[B3LYP-D4/C-PCM] the first transition state in the aqueous cleavage of the Al-O bond of Al(OH)2(H2O)-OAl(OH)2(H2O) (a cluster model of Al2O3) by H2SO4, 3 further explicit waters, etchant at 1 mol/L, its parts already together, a path on which the metal first binds the new group; at this point: Al-O forms and H transfer: r(Al–O_leaving) = 1.820 angstrom, abs(ν_imag) = 92 cm⁻¹, bond-forming Al–O distance = 2.467 angstrom, angle between the incoming and leaving groups at the reaction center = 82 degrees